Computed values

Crystal & Symmetry & Method & Result \\
\hline
Y4Te3Se & R-3m & r2SCAN+rVV10 & product of resistivity and electron mean free path along the least favourable axis 38.6 ×10⁻¹⁶ Ω m² \\
La$_{2}$CoC$_{4}$ & Ibam & DFT-r2SCAN & product of resistivity and electron mean free path along the least favourable axis 55.3 ×10⁻¹⁶ Ω m²; current spin polarisation P 41 % \\
Mg$_{2}$Au$_{4}$ZnIn & R-3m & DFT-r2SCAN & product of resistivity and electron mean free path along the least favourable axis 10.8 ×10⁻¹⁶ Ω m² \\
Ti5Rh6Cu & Immm & DFT-r2SCAN & product of resistivity and electron mean free path along the least favourable axis 36.5 ×10⁻¹⁶ Ω m² \\
CaNi$_{4}$Ga$_{6}$ & P-6m2 & DFT-r2SCAN & product of resistivity and electron mean free path along the least favourable axis 24.1 ×10⁻¹⁶ Ω m² \\
Rb$_{5}$Cd$_{2}$Tl$_{11}$ & Amm2 & DFT-r2SCAN & product of resistivity and electron mean free path along the least favourable axis 541 ×10⁻¹⁶ Ω m² \\
V$_{4}$W & R-3m & DFT-r2SCAN & product of resistivity and electron mean free path along the least favourable axis 9.53 ×10⁻¹⁶ Ω m² \\
Ca6PtAu & Amm2 & DFT-r2SCAN & product of resistivity and electron mean free path along the least favourable axis 25.9 ×10⁻¹⁶ Ω m² \\
Ca$_{2}$YMg & P4mm & DFT-r2SCAN & product of resistivity and electron mean free path along the least favourable axis 37.7 ×10⁻¹⁶ Ω m² \\
Sr$_{2}$Pd$_{3}$Cu & P6$_{3}$/mmc & DFT-r2SCAN & product of resistivity and electron mean free path along the least favourable axis 28.6 ×10⁻¹⁶ Ω m² \\
Rh5Be7 & Immm & DFT-r2SCAN & product of resistivity and electron mean free path along the least favourable axis 15.3 ×10⁻¹⁶ Ω m² \\
BaCa$_{3}$Ga$_{2}$ & Cmmm & DFT-r2SCAN & product of resistivity and electron mean free path along the least favourable axis 61.8 ×10⁻¹⁶ Ω m² \\
Sc$_{6}$Mo$_{7}$ & R-3m & DFT-r2SCAN & product of resistivity and electron mean free path along the least favourable axis 25.4 ×10⁻¹⁶ Ω m² \\
MgTi$_{4}$Se$_{8}$ & C2/m & DFT-r2SCAN & product of resistivity and electron mean free path along the least favourable axis 241 ×10⁻¹⁶ Ω m²; current spin polarisation P 95 % \\
La2Ir4Ge3Sb & P-4m2 & DFT-r2SCAN & product of resistivity and electron mean free path along the least favourable axis 120 ×10⁻¹⁶ Ω m² \\
Zr$_{2}$Pd$_{9}$In & I4mm & DFT-r2SCAN & product of resistivity and electron mean free path along the least favourable axis 36.2 ×10⁻¹⁶ Ω m² \\